Computed values

Calculations on Cs2Sr3Ti4O11F2 in I4/mmm with r²SCAN+rVV10 yield a density ρ of 5.22 g/cm³, a decomposition energy (negative if stable) of 19 meV per atom and a cohesive energy (E$_{coh}$) of 6.12 eV/atom.
Calculations on YHfPd6 in R-3m with r²SCAN yield a density ρ of 11.45 g/cm³, a decomposition energy (negative if stable) of 5 meV per atom, a cohesive energy (E$_{coh}$) of 5.28 eV/atom and a DOS at the Fermi level of 0.19 per eV per atom.
Calculations on Li$_{2}$Sn$_{3}$O$_{7}$ in No. 5 with r²SCAN+rVV10 yield a density ρ of 5.84 g/cm³, a decomposition energy (negative if stable) of 40 meV per atom and a cohesive energy (E$_{coh}$) of 4.79 eV/atom.
Calculations on BaSr2La2ThTe6 in P-4m2 with r²SCAN+rVV10 yield a density ρ of 6.24 g/cm³, a decomposition energy (negative if stable) of 98 meV per atom, a cohesive energy (E$_{coh}$) of 4.76 eV/atom and a DOS at the Fermi level of 0.50 per eV per atom.
With r²SCAN, we obtain for Al$_{8}$NbMo$_{3}$N$_{16}$H$_{8}$ in No. 25 a density ρ of 3.97 g/cm³, a decomposition energy (negative if stable) of 70 meV per atom, a cohesive energy (E$_{coh}$) of 5.07 eV/atom and a DOS at the Fermi level of 0.05 per eV per atom.
With r²SCAN, we obtain for AlTi2N3 in P4/nmm a density ρ of 4.99 g/cm³, a decomposition energy (negative if stable) of 109 meV per atom, a cohesive energy (E$_{coh}$) of 6.28 eV/atom and a DOS at the Fermi level of 0.32 per eV per atom.
Calculations on Ti2Ta3Ni13Te2 in P-4m2 with r²SCAN yield a density ρ of 9.60 g/cm³, a decomposition energy (negative if stable) of 62 meV per atom, a cohesive energy (E$_{coh}$) of 5.28 eV/atom and a DOS at the Fermi level of 0.45 per eV per atom.
Calculations on Lu$_{7}$SnW$_{11}$SbO$_{48}$ in No. 1 with r²SCAN yield a density ρ of 5.27 g/cm³, a decomposition energy (negative if stable) of 34 meV per atom and a cohesive energy (E$_{coh}$) of 6.50 eV/atom.